## diamond cubic Si, nearest-neighbor $\mathrm{Al_{Si}}$–$\mathrm{Au_{Si}}$ pair, charge +1, spin 1/2, about Cs symmetry, nucleus: Si with 3 Si at 2.34 to 2.36 Å and 1 Au at 2.42 Å, with the most spin
DFT-HSE06 results
remark: the isotropic part lacks core polarization
²⁹Si HFC A$_{xx}$ (principal value of smallest magnitude): -26.9 MHz
middle principal silicon-29 HFC value by magnitude: -27.7 MHz
²⁹Si A-tensor eigenvalue of greatest magnitude: -112 MHz

## beta-Si$_{3}$N$_{4}$ (P6$_{3}$/m), nearest-neighbor $\mathrm{Ti_{Si}}$–$\mathrm{H_{i}}$ pair, charge -2, spin 1/2, about Cs symmetry, nucleus: Si with 4 N at 1.67 to 1.82 Å and 1 H at 1.75 Å, 2.84 Å from the atom with the most spin, mean of 2 alike
DFT-HSE06 results
remark: the isotropic part lacks core polarization
²⁹Si HFC A$_{xx}$ (principal value of smallest magnitude): -9.75 MHz
middle principal silicon-29 HFC value by magnitude: -10.8 MHz
²⁹Si A-tensor eigenvalue of greatest magnitude: -12.9 MHz